Within r2SCAN, a configurationally random alloy of As₀.₁₃₃Ga₀.₈₆₇P (F-43m, No. 216) (remark: The cell didn't keep the structure that is given, since it was strained by 5%, so its values are those of a distorted form) is found to have an E_mix of 27.9 meV/atom, a solid-solution interaction parameter W of 0.483 eV per shared site, a mass per unit volume of 4.08 g/cc and a departure of the cell volume from Vegard's law (positive if larger) of -0.5 %.

A configurationally random alloy of Fe₀.₀₃₁B₀.₉₆₉As (F-43m, No. 216) was studied in r2SCAN, where its E_mix equals 32.0 meV/atom, its solid-solution interaction parameter W equals 2.113 eV per shared site, its net spin magnetic moment per atom equals 0.02 μ_B/atom, its mass per unit volume equals 5.23 g/cc and its departure of the cell volume from Vegard's law (positive if larger) equals -0.3 %.